hexagonal BaSe<sub>3</sub>V (P6<sub>3</sub>/mmc), nonmagnetic calculation by RPBE (remark: doubtful: it includes the strain energy of another functional's geometry) → energy relative to the ferromagnetic start 165.5 meV per V atom
O<sub>4</sub>VW (P2<sub>1</sub>/c), alternating spin-up and spin-down (001) planes by r2SCAN (remark: doubtful: it includes the strain energy of another functional's geometry) → energy relative to the ferromagnetic start 116.1 meV per V atom